Computed values

bare (0001) surface of α-Al₂O₃, ordered monolayer of the phosphonic acid C6H2F5O3P (R-PO(OH)2 → RPO3H* + H*, R = pentafluorophenyl, H* on a surface anion), 3.41 molecules per nm², 2 per cell by optB88-vdW on rev-vdW-DF2 geometries (remark: this kind of calculation missed its lab check; such changes were mostly too negative; protons moved, so the layer isn't quite the equation's product; includes a rearrangement of the surface) => ΔΦ (vacuum level shift, no band bending) 1.32 eV
clean AlN(101̄0) surface, ordered monolayer of the phosphonic acid C12H11O3P (R-PO(OH)2 → RPO3H* + H*, R = biphenyl-4-yl, H* on a surface anion), 3.24 molecules per nm², 1 per cell by rev-vdW-DF2 (remark: this kind of calculation missed its lab check; such changes were mostly too negative; protons moved, so the layer isn't quite the equation's product) => ΔΦ (vacuum level shift, no band bending) 1.06 eV
clean Cu(100), ordered monolayer of the carboxylic acid C8H8O2 (R-COOH → RCOO* + ½ H2, R = benzyl), 4.51 molecules per nm², 2 per cell by rev-vdW-DF2 (remark: this kind of calculation missed its lab check; such changes were mostly too negative) => work function change upon coating -0.65 eV
ZrO₂(1̄11) (monoclinic, clean surface), ordered monolayer of the carboxylic acid C13H23F3O2 (R-COOH → RCOO* + H*, R = 12,12,12-trifluorododecyl, H* on a surface anion), 2.25 molecules per nm², 1 per cell by r2SCAN+rVV10 on rev-vdW-DF2 geometries (remark: this kind of calculation missed its lab check; such changes were mostly too negative) => ΔΦ (vacuum level shift, no band bending) -0.87 eV
SiO₂(0001) (α-quartz, 9.7 geminal SiOH/nm²), ordered monolayer of the silanetriol C11H27NO3Si (O-H* + R-Si(OH)3 → O-Si(OH)2R* + H2O, R = 11-aminoundecyl), 4.87 molecules per nm², 1 per cell by BEEF-vdW on rev-vdW-DF2 geometries (remark: this kind of calculation missed its lab check; such changes were mostly too negative; the silanes aren't cross-linked; includes a rearrangement of the surface) => ΔΦ (vacuum level shift, no band bending) -1.97 eV
bare hexagonal La2O3(0001), ordered monolayer of the phosphonic acid C6H7O3P (R-PO(OH)2 → RPO3H* + H*, R = phenyl, H* on a surface anion), 2.99 molecules per nm², 2 per cell by rev-vdW-DF2 (remark: this kind of calculation missed its lab check; such changes were mostly too negative; protons moved, so the layer isn't quite the equation's product; includes a rearrangement of the surface) => ΔΦ (vacuum level shift, no band bending) -0.64 eV
pristine (110) surface of rutile TiO₂, ordered monolayer of the amine C10H6F17N (R-NH2 → RNH2*, R = 1H,1H,2H,2H-perfluorodecyl), 2.09 molecules per nm², 2 per cell by optB88-vdW on rev-vdW-DF2 geometries (remark: this kind of calculation missed its lab check; sensitive to the slab's thickness; such changes were mostly too negative) => ΔΦ (vacuum level shift, no band bending) -0.74 eV
4H-SiC(0001) with one OH on every top-layer Si atom, ordered monolayer of the aminosilane C10H12F5NSi (O-H* + R-SiMe2(NMe2) → O-SiMe2R* + HNMe2, R = pentafluorophenyl), 2.44 molecules per nm², 1 per cell by BEEF-vdW on rev-vdW-DF2 geometries (remark: this kind of calculation missed its lab check; on the hexagonally stacked one of this polytype's two terraces; such changes were mostly too negative; the uncoated slab has two close forms, which differ in work function) => ΔΦ (vacuum level shift, no band bending) 0.82 eV
clean MgO(100) surface, ordered monolayer of the sulfonic acid C6H6O3S (R-SO3H → RSO3* + H*, R = phenyl, H* on a surface anion), 4.55 molecules per nm², 2 per cell by rev-vdW-DF2 (remark: this kind of calculation missed its lab check; such changes were mostly too negative) => ΔΦ (vacuum level shift, no band bending) 0.12 eV
clean RuAl(110) surface, ordered monolayer of the carboxylic acid C7H6O2 (R-COOH → RCOO* + ½ H2, R = phenyl), 3.19 molecules per nm², 2 per cell by r2SCAN+rVV10 on rev-vdW-DF2 geometries (remark: this kind of calculation missed its lab check; r2SCAN+rVV10's magnetism here may be an artefact; such changes were mostly too negative; a carboxylate has bent over, and binds through its carbon too; a ring has leant over, and binds through its carbons) => work function change upon coating -1.17 eV
clean Al(111), ordered monolayer of the thiol C10H5F17S (R-SH → RS* + ½ H2, R = 1H,1H,2H,2H-perfluorodecyl), 2.42 molecules per nm², 1 per cell by rev-vdW-DF2 (remark: this kind of calculation missed its lab check; such changes were mostly too negative; a thicker slab binds a little more weakly) => work function change upon coating 0.13 eV
clean Rh(111), ordered monolayer of the carboxylic acid C7H5F9O2 (R-COOH → RCOO* + ½ H2, R = 1H,1H,2H,2H-perfluorohexyl), 2.68 molecules per nm², 1 per cell by rev-vdW-DF2 (remark: this kind of calculation missed its lab check; such changes were mostly too negative) => work function change upon coating -0.50 eV
clean TiN(100) surface, ordered monolayer of the carboxylic acid C12H24O3 (R-COOH → RCOO* + ½ H2, R = 11-hydroxyundecyl), 3.74 molecules per nm², 1 per cell by BEEF-vdW on rev-vdW-DF2 geometries (remark: this kind of calculation missed its lab check; such changes were mostly too negative) => work function change upon coating 0.75 eV
hydroxylated wurtzite ZnO(0001), with 5.6 bridging OH per nm², ordered monolayer of the silanetriol C10H7F17O3Si (O-H* + R-Si(OH)3 → O-Si(OH)2R* + H2O, R = 1H,1H,2H,2H-perfluorodecyl), 2.77 molecules per nm², 1 per cell by BEEF-vdW on rev-vdW-DF2 geometries (remark: this kind of calculation missed its lab check; the polar slab has an unscreened field; such changes were mostly too negative; the silanes aren't cross-linked; protons moved, so the layer isn't quite the equation's product; includes a rearrangement of the surface) => ΔΦ (vacuum level shift, no band bending) 3.29 eV
clean GaN(101̄0) surface, ordered monolayer of the thiol C11H22S (R-SH → RS* + H*, R = undec-10-enyl, H* on a surface anion), 4.06 molecules per nm², 2 per cell by BEEF-vdW on rev-vdW-DF2 geometries (remark: this kind of calculation missed its lab check; such changes were mostly too negative) => ΔΦ (vacuum level shift, no band bending) -0.52 eV
clean Ni(111), ordered monolayer of the alkyne C20H38 (R-C≡CH → RCC* + ½ H2, R = octadecyl), 4.81 molecules per nm², 1 per cell by rev-vdW-DF2 (remark: this kind of calculation missed its lab check; such changes were mostly too negative) => work function change upon coating -1.51 eV
bare β-Ga2O3(010), ordered monolayer of the alcohol C8H18O (R-OH → RO* + H*, R = octyl, H* on a surface anion), 2.91 molecules per nm², 2 per cell by optB88-vdW on rev-vdW-DF2 geometries (remark: this kind of calculation missed its lab check; such changes were mostly too negative; includes a rearrangement of the surface) => ΔΦ (vacuum level shift, no band bending) -0.08 eV
bare tetragonal SrTiO3(001), SrO-ended, ordered monolayer of the carboxylic acid C9H18O2 (R-COOH → RCOO* + H*, R = octyl, H* on a surface anion), 4.95 molecules per nm², 3 per cell by optB88-vdW on rev-vdW-DF2 geometries (remark: this kind of calculation missed its lab check; such changes were mostly too negative) => ΔΦ (vacuum level shift, no band bending) 2.02 eV
clean Au(111), ordered monolayer of the phosphonic acid C6H6F9O3P (R-PO(OH)2 → RPO3H* + ½ H2, R = 1H,1H,2H,2H-perfluorohexyl), 3.43 molecules per nm², 1 per cell by BEEF-vdW on rev-vdW-DF2 geometries (remark: this kind of calculation missed its lab check; such changes were mostly too negative; without the herringbone reconstruction) => work function change upon coating 1.03 eV
clean Mo(110), ordered monolayer of the carboxylic acid C12H22O2 (R-COOH → RCOO* + ½ H2, R = undec-10-enyl), 3.58 molecules per nm², 1 per cell by r2SCAN+rVV10 on rev-vdW-DF2 geometries (remark: this kind of calculation missed its lab check; such changes were mostly too negative; a carboxylate has bent over, and binds through its carbon too) => work function change upon coating -0.65 eV
clean Ta(110), ordered monolayer of the carboxylic acid C12H24O2 (R-COOH → RCOO* + ½ H2, R = undecyl), 3.72 molecules per nm², 2 per cell by optB88-vdW on rev-vdW-DF2 geometries (remark: this kind of calculation missed its lab check; such changes were mostly too negative; noisy by about 0.05 eV; a carboxylate has bent over, and binds through its carbon too) => work function change upon coating -1.22 eV
clean Pt(111), ordered monolayer of the sulfonic acid C8H18O3S (R-SO3H → RSO3* + ½ H2, R = octyl), 4.28 molecules per nm², 2 per cell by rev-vdW-DF2 (remark: this kind of calculation missed its lab check; such changes were mostly too negative; includes a rearrangement of the surface) => work function change upon coating -1.53 eV
clean Ir(111), ordered monolayer of the carboxylic acid C3H6O2 (R-COOH → RCOO* + ½ H2, R = ethyl), 4.49 molecules per nm², 2 per cell by rev-vdW-DF2 (remark: this kind of calculation missed its lab check; such changes were mostly too negative) => work function change upon coating -2.16 eV
bare CoSi2(111), ending in a Si-Co-Si trilayer, ordered monolayer of the amine C4H11N (R-NH2 → RNH2*, R = butyl), 5.47 molecules per nm², 2 per cell by optB88-vdW on rev-vdW-DF2 geometries (remark: this kind of calculation missed its lab check; such changes were mostly too negative; noisy by about 0.05 eV; not every molecule is bonded to the surface) => work function change upon coating -2.73 eV